Simulation summary

Compound, Space group, System, Method, BEEF-vdW-computed energy of adsorption for OH [eV], E_ads(Cl) from BEEF-vdW [eV], ΔE_Cl* − ΔE_OH* (BEEF-vdW) [eV]
CuEr₂Ni, Amm2, (001)-oriented surface, "BEEF-vdW, on RPBE's structures", -2.17, -2.81, -0.64
NbRh₆Ti₅, Immm, (123)-oriented surface, "BEEF-vdW, on RPBE's structures", -1.66, -2.24, -0.58
Cu₂GaHf, P6₃/mmc, (112̄0)-oriented surface, "BEEF-vdW, on RPBE's structures", -1.69, -2.06, -0.37